| Formula | Space group | Case | Functional | Result |
|---|---|---|---|---|
| CsRbV2F6 | Fm-3m, No. 225 | element: V | a learned potential, harmonic, on a structure that the potential relaxed and DFT didn't | frequency of the softest zone-centre optic mode with a machine-learning interatomic potential (negative when imaginary) 94 1/cm; ω_max(Γ) (MLIP, no LO-TO splitting) 485 1/cm; lowest cell-doubling zone-boundary phonon frequency (MLIP, imaginary modes shown as negative) 77 1/cm; imaginary soft-mode frequency from an ML potential (most negative value, 0 if none) 0 1/cm; MLIP maximum phonon frequency 487 1/cm; mean phonon frequency ⟨ω⟩ (MLIP) 229 1/cm |
| CaEu2H6 | P-62m, No. 189 | - | r2SCAN+rVV10 | heat of formation -0.70 eV atom⁻¹ |